Computed values

Q: What does PBEsol give for SrZrSe$_{2}$ (P4/mmm) (wavelength: 633, thickness: 10)?
A: The minimum ħω_p over polarizations is 5.07 eV, the middle principal plasma frequency normalised by the highest is 0.94, the transparency bandwidth above the lowest plasmon energy is 0.00 eV, the reflectance at 633 nm is 35 %, the plasmonic quality factor −ε$_{1}$/ε$_{2}$ at 633 nm is 0.42 and the color coordinate L* is 44.

Task: estimate the PBEsol result for LiTi2O4 (Imm2) (wavelength: 633, thickness: 200).
Answer: minimum ħω_p over polarizations 0.76 eV, transparency bandwidth above the lowest plasmon energy 0.78 eV, reflectance at 633 nm 30 %, plasmonic quality factor −ε$_{1}$/ε$_{2}$ at 633 nm 0.00, color coordinate L* 45 and a* (CIE 1976 L*a*b*) 22

Task: estimate the r²SCAN+rVV10 result for BaPtSb (P$\bar{6}$m2).
Answer: minimum ħω_p over polarizations 1.66 eV, planar-surface α$_{s}$ 51 %, plasmonic quality factor −ε$_{1}$/ε$_{2}$ at 1064 nm 0.00, reflectance at 1064 nm 45 %, light transmittance τ$_{v}$ of a layer of thickness 10 nm under daylight illumination 55 % and 1064 nm reflectivity contrast between light polarizations 29 points

Q: What does PBE give for LiMg2In (I4/mmm) (wavelength: 250, thickness: 10)?
A: The minimum ħω_p over polarizations is 6.14 eV, the lowest plasmon excitation energy is 10.74 eV, the color coordinate L* is 91 and the width of the hyperbolic energy window is 0.00 eV.

Task: estimate the PBEsol result for Y5Ru2Ge (I4/mcm) (wavelength: 633, thickness: 10).
Answer: minimum ħω_p over polarizations 2.22 eV, middle principal plasma frequency normalised by the highest 0.79, reflectance at 633 nm 57 %, plasmonic quality factor −ε$_{1}$/ε$_{2}$ at 633 nm 0.13, color coordinate L* 80 and a* (CIE 1976 L*a*b*) 1

Q: What does r2SCAN give for PtGaGe (P4/nmm) (wavelength: 1240, thickness: 10)?
A: The minimum ħω_p over polarizations is 6.01 eV, the reflectance at 1240 nm is 78 %, the plasmonic quality factor −ε$_{1}$/ε$_{2}$ at 1240 nm is 0.79, the color coordinate L* is 83, the a* (CIE 1976 L*a*b*) is 1 and the CIELAB b* is 11.

Task: estimate the PBEsol result for ScMgAu2 (Fm-3m) (wavelength: 633, thickness: 10).
Answer: minimum ħω_p over polarizations 6.55 eV, middle principal plasma frequency normalised by the highest 1, reflectance at 633 nm 57 %, plasmonic quality factor −ε$_{1}$/ε$_{2}$ at 633 nm 0.68, color coordinate L* 77 and a* (CIE 1976 L*a*b*) 4

Q: What does r²SCAN+rVV10 give for Li2Y2S3 (R-3m)?
A: The minimum ħω_p over polarizations is 0.50 eV, the planar-surface α$_{s}$ is 47 %, the plasmonic quality factor −ε$_{1}$/ε$_{2}$ at 633 nm is 0.00 and the reflectance at 633 nm is 39 %.

Q: What does PBEsol give for PdPtIn$_{2}$ (Fm$\bar{3}$m) (wavelength: 800, thickness: 10)?
A: The minimum ħω_p over polarizations is 7.63 eV, the middle principal plasma frequency normalised by the highest is 1, the reflectance at 800 nm is 86 %, the plasmonic quality factor −ε$_{1}$/ε$_{2}$ at 800 nm is 3.20, the color coordinate L* is 72 and the a* (CIE 1976 L*a*b*) is 1.

Q: What does PBEsol give for Ti$_{2}$Se$_{2}$S (Immm) (wavelength: 633, thickness: 200)?
A: The minimum ħω_p over polarizations is 3.22 eV, the reflectance at 633 nm is 38 %, the plasmonic quality factor −ε$_{1}$/ε$_{2}$ at 633 nm is 0.00, the color coordinate L* is 71, the a* (CIE 1976 L*a*b*) is -4 and the CIELAB b* is -3.

Q: What does PBEsol give for CuSb2 (Pa-3) (wavelength: 633, thickness: 10)?
A: The minimum ħω_p over polarizations is 5.47 eV, the reflectance at 633 nm is 77 %, the plasmonic quality factor −ε$_{1}$/ε$_{2}$ at 633 nm is 0.80, the color coordinate L* is 90, the a* (CIE 1976 L*a*b*) is 1 and the CIELAB b* is 2.

Task: estimate the r2SCAN result for MgIrSb (F$\bar{4}$3m).
Answer: minimum ħω_p over polarizations 6.51 eV, planar-surface α$_{s}$ 35 %, plasmonic quality factor −ε$_{1}$/ε$_{2}$ at 633 nm 0.23, reflectance at 633 nm 45 %, light transmittance τ$_{v}$ of a layer of thickness 10 nm under daylight illumination 39 % and 633 nm reflectivity contrast between light polarizations 0 points